Calculated properties

r2SCAN+rVV10 predicts that the silver copper selenide AgCuSe [C2/m] has a ρ of 7.26 g/cm³, an E_compound − E_competing phases of 22 meV atom⁻¹, an energy of cohesion of 3.45 eV/atom and a total DOS at the Fermi energy of 0.08 per eV per atom. Measurements on AgCuSe (eucairite) find a density of 7.7 g/cm³.

r2SCAN predicts that Ta2CN [R-3m] has a ρ of 14.68 g/cm³, an E_compound − E_competing phases of 121 meV atom⁻¹, an energy of cohesion of 7.98 eV/atom and a total DOS at the Fermi energy of 0.25 per eV per atom.

r2SCAN+rVV10 gives Cs3 F1 O4 Se1 [P4̄3m] a ρ of 4.33 g/cm³, an E_compound − E_competing phases of 36 meV atom⁻¹ and an energy of cohesion of 3.80 eV/atom.

r2SCAN+rVV10 predicts that H1 Sc1 Se1 [P6̄m2] has a ρ of 5.03 g/cm³, an E_compound − E_competing phases of -74 meV atom⁻¹ and an energy of cohesion of 4.54 eV/atom.

r2SCAN predicts that the barium iridium silicide Ba₂IrSi₅ [Amm2] has a ρ of 5.84 g/cm³, an E_compound − E_competing phases of 75 meV atom⁻¹, an energy of cohesion of 4.80 eV/atom and a total DOS at the Fermi energy of 0.37 per eV per atom.

r2SCAN+U gives the iron chromium oxide Fe₂Cr₃O₁₂ [R32] a ρ of 2.87 g/cm³ and an E_compound − E_competing phases of 44 meV atom⁻¹.

r2SCAN gives the protactinium cobalt boride PaCo₃B₂ [P6/mmm] a ρ of 11.02 g/cm³, an E_compound − E_competing phases of -35 meV atom⁻¹, an energy of cohesion of 5.92 eV/atom and a total DOS at the Fermi energy of 0.40 per eV per atom.

r2SCAN+rVV10 predicts that Cl1 Ir1 S1 [P2₁/m] has a ρ of 7.40 g/cm³ and an energy of cohesion of 4.56 eV/atom.

r2SCAN predicts that intermetallic SrCaCu [Pnma] has a ρ of 3.28 g/cm³, an E_compound − E_competing phases of 85 meV atom⁻¹, an energy of cohesion of 2.58 eV/atom and a total DOS at the Fermi energy of 0.68 per eV per atom.

r2SCAN gives the magnesium rhodium palladium hydride MgRhPdH₅ [P4mm] a ρ of 5.34 g/cm³, an energy of cohesion of 3.05 eV/atom and a total DOS at the Fermi energy of 0.156 per eV per atom.

r2SCAN+rVV10 gives Ge1 Mn2 O6 Pb1 [R3] a ρ of 7.07 g/cm³, an E_compound − E_competing phases of 105 meV atom⁻¹ and an energy of cohesion of 4.92 eV/atom.

r2SCAN+U gives NiSbF8 [C2/m] a ρ of 4.33 g/cm³.

r2SCAN predicts that the calcium copper silicide Ca₃Cu₄Si [Cmcm] has a ρ of 4.26 g/cm³, an E_compound − E_competing phases of 59 meV atom⁻¹, an energy of cohesion of 3.53 eV/atom and a total DOS at the Fermi energy of 0.39 per eV per atom.

r2SCAN+D4 predicts that hexagonal Ge₂Sb₂Te₄Se has a ρ of 5.93 g/cm³.

r2SCAN gives the nickel silicide Ni₃Si [Pm3̄m] (NSP calculation) a ρ of 8.15 g/cm³, an energy of cohesion of 5.09 eV/atom and a total DOS at the Fermi energy of 0.508 per eV per atom. Experimentally, Ni3Si (Pm-3m) has a density of 7.87 g/cm³.

r2SCAN+rVV10 gives the sodium manganese aluminum oxide NaMn₂AlO₆ [C2/m] a ρ of 4.12 g/cm³, an E_compound − E_competing phases of 64 meV atom⁻¹ and an energy of cohesion of 5.24 eV/atom.

r2SCAN+rVV10 gives the rubidium aluminum silicide RbAlSi [P6₃/mmc] a ρ of 2.59 g/cm³ and an energy of cohesion of 3.21 eV/atom.

PBEsol gives Pb3Mo2F12 [R3] a ρ of 6.41 g/cm³.

r2SCAN+U gives KMn2O4 [Pm] a ρ of 3.72 g/cm³ and an E_compound − E_competing phases of 43 meV atom⁻¹.

r2SCAN gives intermetallic TaCoIr [P6₃/mmc] a ρ of 17.21 g/cm³, an energy of cohesion of 7.04 eV/atom and a total DOS at the Fermi energy of 0.582 per eV per atom.

PBE gives the cesium gallium chloride CsGa₂Cl₇ [C2] a ρ of 1.89 g/cm³, an E_compound − E_competing phases of 4 meV atom⁻¹ and an energy of cohesion of 3.00 eV/atom.

r2SCAN+U gives CoInF3 [Pm-3m] a ρ of 5.43 g/cm³ and an E_compound − E_competing phases of 159 meV atom⁻¹.

PBE predicts that B4 Si2 Ta3 [Immm] (NSP calculation) has a ρ of 10.86 g/cm³, an energy of cohesion of 7.08 eV/atom and a total DOS at the Fermi energy of 0.24 per eV per atom.

r2SCAN+U predicts that the potassium lutetium titanium oxide KLuTi₂O₆ [R3̄] has a ρ of 5.16 g/cm³ and an E_compound − E_competing phases of 43 meV atom⁻¹.